{"formula": "Ca₅MgS₆", "sg": "C2/m, #12", "case": "neutral Oᵢ center, 36 atoms per supercell, pure elements as reference", "xc": "SevenNet-0 (machine-learned potential)", "defect formation energy [eV]": -0.68}
{"formula": "AuPt₅Zn₂", "sg": "Pbam, #55", "case": "neutral V_Au center, 32 atoms per supercell, pure elements as reference", "xc": "HSE06 hybrid DFT", "remark": "doubtful: it includes the strain energy of another functional's geometry", "defect formation energy [eV]": 1.30}
{"formula": "HfZr₂", "sg": "P6/mmm, #191", "case": "neutral V_Zr center, Zr-rich environment, 36 atoms per supercell", "xc": "DFT (PBEsol)", "defect formation energy [eV]": 2.02}
{"formula": "Cd₃S₄Te₂Zn₃", "sg": "P3m1, #156", "case": "neutral Te_S center (site 2 of 4), 36 atoms per supercell, pure elements as reference", "xc": "HSE06 hybrid DFT", "defect formation energy [eV]": 0.79}
{"formula": "Al₆P₅Sb", "sg": "C2, #5", "case": "neutral P_Al center (site 2 of 3), 36 atoms per supercell, pure elements as reference", "xc": "DFT (PBEsol)", "defect formation energy [eV]": 2.42}
{"formula": "AgCl₆CoRb₂", "sg": "Fm3̄m, #225", "case": "neutral Ag_Rb center, 40 atoms per supercell, pure elements as reference", "xc": "HSE06 hybrid DFT", "remark": "doubtful: it includes the strain energy of another functional's geometry", "defect formation energy [eV]": 3.72}
{"formula": "PtSi₄Ti₃", "sg": "Pm, #6", "case": "neutral V_Si center (site 3 of 4), 32 atoms per supercell, pure elements as reference", "xc": "HSE06 hybrid DFT", "remark": "doubtful: it includes the strain energy of another functional's geometry", "defect formation energy [eV]": 0.84}
{"formula": "Al₂Co₃Ir₂Ti", "sg": "P4̄m2, #115", "case": "neutral Al_Co center (8-fold site), 32 atoms per supercell, pure elements as reference", "xc": "r2SCAN+rVV10", "remark": "doubtful: it includes the strain energy of another functional's geometry", "defect formation energy [eV]": -1.73}
{"formula": "Ba₃Bi₄Sc₂", "sg": "C2/m, #12", "case": "neutral Sc_Bi center (3-fold site), 27 atoms per supercell, pure elements as reference", "xc": "r2SCAN meta-GGA", "defect formation energy [eV]": 3.81}
{"formula": "NbWRuCo5", "sg": "Pmm2", "case": "neutral W-on-Nb antisite, 32-atom cell, from the pure elements", "xc": "r2SCAN+SOC", "remark": "doubtful: it includes the strain energy of another functional's geometry", "defect formation energy [eV]": 0.63}
{"formula": "EuO₂Rb", "sg": "R3̄m, #166", "case": "neutral Euᵢ center, 28 atoms per supercell, pure elements as reference", "xc": "PET-OMat-S (machine-learned potential)", "defect formation energy [eV]": -0.40}
{"formula": "RbCuC2", "sg": "P42/mmc", "case": "neutral C vacancy, 32-atom cell, from the pure elements", "xc": "HSE06 hybrid DFT", "remark": "doubtful: it includes the strain energy of another functional's geometry", "defect formation energy [eV]": 3.60}